First-principles data

Q: What does DFT (PBEsol) give for the band of the O-H stretch of hydrogen-bonded OH bonded to Si (the higher in wavenumber of 2 such; one mode per cell) at the reacting site before the step O-H* + SiMe3(NEt2) → O-SiMe2(NEt2)* + CH4 on OH-terminated amorphous SiO2 (4.1 OH nm⁻²) (cell area 1.5 nm²) (remark: not checked against measurements; one small patch, and a learned potential made the glass)?
A: The IR intensity per cell from the dynamic dipole normal to the surface is 12 km/mol.